DFT results

ordered Mg₀.₅Zn₀.₅F₂ (Cmmm) (sheared by +3% between the [010] and [001] axes) was studied in GW (G₀W₀@PBE), where its calculated minimum vertical band gap equals 8.844 eV.

WMoS2Se2 (Cm) (-1% biaxial strain in the (100) plane) was studied in PBE+D3(BJ), where its longest Mo–neighbour distance in the first coordination sphere equals 2.522 Å and its ε_zz (z normal to the (100) plane) equals 0.382 %.

VPd₃ (Pm3̄m) was studied in DFT-PBEsol, where its crystallographic density D_x equals 10.88 g/cm³, its average nearest-neighbour interatomic distance equals 2.713 Å, its unit-cell parameter a equals 3.837 Å and its mean bond length between the Pd site and its 12 nearest neighbours equals 2.713 Å.

1T-PtS2 (P-3m1) was studied in DFT (LDA), where its calculated minimum vertical band gap equals 0.721 eV.